Computed values

- gaseous tris(ethylcyclopentadienyl)yttrium (Y(EtCp)3), C atom (bonded to H, 2 C and Y; C-C 1.41 to 1.42 Å, C-Y 2.65 Å; one of 6 alike), gas phase, single molecule: r2SCAN+rVV10 interatomic distance between bonded C and H atoms 1.08 Å
- CH4 on CH3-precovered Ir(111) (7.8 CH3/nm²), 1.03 nm² of surface per periodic cell: RPBE//rev-vdW-DF2 (remark: the same calculation in rev-vdW-DF2 missed its lab check on clean surfaces) energy of adsorption (negative = exothermic) 0.04 eV, coverage-induced change in adsorption energy from the clean surface (positive if weaker) -0.05 eV
- electron-impact ion-pair formation from gas-phase NiCl2(C2H4) giving NiCl(C2H4)⁺ and Cl⁻: r2SCAN-D4//ωB97X-D3(BJ) (remark: not checked against measurements) thermochemical onset at 0 K 7.81 eV
- bare Ru(0001), inhibitor layer of 2,2,6,6-tetramethyl-3,5-heptanedione (enol) (bound by Hthd → C11H19O2* + ½ H2), 1.57 nm² cell: rev-vdW-DF2//r2SCAN+rVV10 (remark: r2SCAN+rVV10 missed its lab check on layers' densities and losses) areal density at saturation (limit: no sites left, or further molecules bound more than 2.0 eV less strongly than the first) 1.9 molecules per nm²
- AlF overlayer on Rh(211), 1.07 nm² of surface per periodic cell: RPBE//rev-vdW-DF2 (remark: not checked against measurements; the surface itself rearranges) average chemisorption or physisorption energy per adsorbate at 16.9 per nm², negative if bound -2.76 eV
- amorphous oxide of In and Zn in the atomic ratio 1:3, O atom (bonded to 4 Zn; 3.16 Å from the defect) at interstitial H (charge -1; as a hydroxyl; nearest metals Zn at 2.4 Å, In at 2.5 Å, Zn at 2.6 Å, In at 2.6 Å and Zn at 2.8 Å): r²SCAN (remark: not checked against measurements; a learned potential made the glass; metals trap two of the electrons, and in HSE06 such forms are almost never as stable as charge +1; includes a lasting rearrangement of the glass; without the cell's charged background, about 0.2 eV higher per unit of positive charge; with the core hole its sign may differ) O 1s binding energy shift without final-state effects, relative to the O average in the defect-free film 0.31 eV, O 1s BE shift (initial state only, same atom, defective minus pristine) -0.11 eV
- electron ionization of gaseous Co(SiCl3)(CO) with neutral loss of Co(CO) to leave SiCl3⁺ and 2 free electrons: ωB97M-V//ωB97X-D3(BJ) (remark: not checked against measurements; spin-contaminated) thermochemical onset at 0 K 10.87 eV
- gas-phase elimination of an atomic fluorine anion from COF2⁻ to leave FCO: ωB97M-V//ωB97X-D3(BJ) (remark: not checked against measurements) E_diss at 0 K 1.92 eV
- gas-phase dissociation SbEtCl2⁻ → SbEtCl + Cl⁻: ωB97M-V//ωB97X-D3(BJ) (remark: not checked against measurements) E_diss at 0 K 1.48 eV
- interstitial O in amorphous InGaZnO4 (cooled at 3 K/ps), at a site where it rests at charge 0 as a peroxide ion, with O bonded to Zn at 1.97 Å, Ga at 2.11 Å, In at 2.29 Å, and O bonded to Zn at 2.08 Å, Zn at 2.14 Å: HSE06 (remark: a learned potential made the glass; not checked against measurements, and a related check on crystals missed; a single hole may be bound too weakly; one site in one model; includes a lasting rearrangement of the glass) effective correlation energy U_eff -0.45 eV
- initially bare NiSi(010), in the setting Pnma, whose b is the shortest axis, after adsorbing 0.9 F per nm², reaction F(g) → F(surface), 1.13 nm² cell: RPBE//r2SCAN+rVV10 (remark: not checked against measurements; a rebuilt layer, which a real surface needn't reach; the starting surface has a lower form) integral reaction energy at this coverage, averaged from zero coverage -5.14 eV
- Pt13In9 (C2/m), r2SCAN structure, axes b < c < a: r2SCAN + Boltzmann transport with a constant mean free path (remark: this method missed its lab check; the mean Hall coefficient's sign depends on the scattering that is assumed; the bands' parts of the mean Hall coefficient nearly cancel, so unequal scattering could change even its sign) orientationally averaged weak-field ordinary Hall coefficient at 295 K -1.89 ×10⁻¹⁰ m³/C
- amorphous indium gallium zinc oxide with an atomic ratio of In:Ga:Zn = 2:1:1, O atom (neighbours Ga at 1.82 Å (which has 4 O), Zn at 1.91 Å (4 O), In at 2.18 Å (6 O)), sample 3, generated by quenching, no defect introduced, smeared by 1 eV, energy axis anchored to the peak position measured for ZnO: r2SCAN with a full core hole (remark: such values missed their lab check; a learned potential made the glass) leading-edge position of the O K-edge XAS at σ_abs = 0.25 Mb 531.88 eV, center of gravity of the O K-edge absorption from 528 to 548 eV 538.47 eV, O K-edge XAS peak position (1st of 3 peaks) 535.3 eV, energy of the 2nd of 3 peaks in the O K-edge XANES 538.2 eV, O K-edge XAS peak energy E_peak (3rd of 3) 546.5 eV
- Ta(110) with 3.3×10¹⁴ Br/cm² on its terrace, etch step *TaBr3 + *Br → TaBr4(g) (the Ta is an adatom, and takes Br from the terrace), simulation cell with a 1.23 nm² cross-section parallel to the surface: r2SCAN+rVV10 (remark: a structure isn't fully relaxed; its electronic state is in doubt; the saddle may be that of another motion) zero-point-energy contribution to the activation barrier -0.01 eV
- TaN(001)/a-Al2O3/TaN(001) MIM structure with 4.8 added oxygen atoms per nm², N atom (bonded to 5 Ta at 2.17 to 2.32 Å; in the electrode's outer plane) in a stack: PBEsol ΔSCF on r2SCAN geometries (remark: atoms' shifts narrowly missed their lab check; one small model of the interface; the stack has a lower, rebuilt form) N 1s BE (vs. EF, calibrated to one measured line) 397.74 eV, N 1s core-level shift relative to the mean binding energy inside the electrode -0.69 eV, nitrogen 1s binding energy shift excluding final-state screening, measured from the average line inside the electrode -0.66 eV, N 1s ΔBE (screening contribution, vs. electrode-interior average) -0.03 eV
- HfZrO4 (hafnium zirconium oxide) (Pc, No. 7), W_Hf, atomically ordered alloy, global-minimum geometry for each charge state q: DD-r2SCAN (remark: the supercell may bias an open shell's anisotropy; not checked against measurements) biaxial strain coefficient of the formation energy ((001) plane, tensile strain positive) in charge state +1, Fermi energy at the valence-band maximum 85 meV/%, dE_f/dε (uniaxial stress ∥ [100], tensile ε > 0, q = +1, EF = E_VBM) 2 meV/%